Computed values

1. ScInN2(11-20) [P3m1], t_film = 5.3 Å: HSEsol ionization energy 5.13 eV